[HSE06 hybrid DFT] CsRbTlBi, thin (010)-oriented layer, ~9 Å thick, indexed on the ordered crystal's axes, outermost Rb replaced by Na: calculated VBM–CBM gap = 0.32 eV
[r2SCAN meta-GGA] LaIr2Al2 [P4/nmm], (100) face, thickness t = 12.8 Å: calculated VBM–CBM gap = 0.00 eV
[SG4] Ti3MoNi2 [P4/mmm], (110) face, thickness t = 4.4 Å: calculated VBM–CBM gap = 0.00 eV
[r2SCAN+D3(BJ)-ATM] CaAg2In [Fm-3m], (110) face, thickness t = 7.3 Å: calculated VBM–CBM gap = 0.00 eV
[HSE06 hybrid DFT] β-Ge3N4, (0001) face, thickness t = 7.7 Å: calculated VBM–CBM gap = 2.23 eV
[DFT (PBEsol)] PtAl3 [Pnma], (010) face, thickness t = 11.5 Å: calculated VBM–CBM gap = 0.00 eV
[HSE06 hybrid DFT] MgLa2NbO6 [R-3], (11-20) face, thickness t = 5.7 Å: calculated VBM–CBM gap = 0.33 eV
[HSE06 hybrid DFT] Ta2Mn7FeCd2 [Pm]: calculated VBM–CBM gap = 0.00 eV
[DFT (PBEsol)] TiMoC, (110) film, about 8 Å thick, with V for the outermost Ti: calculated VBM–CBM gap = 0.00 eV
[HSEsol] Pd2PtGe2 [Cmc21], (100) surface, 7.6 Å film: calculated VBM–CBM gap = 0.00 eV
[HSE06 hybrid DFT] Co4AgAl5 [P4/mmm], (110) surface, 8.0 Å film: calculated VBM–CBM gap = 0.00 eV
[HSE06 hybrid DFT] Al2BAs3 [I-4m2], (100) face, thickness t = 7.5 Å: calculated VBM–CBM gap = 0.83 eV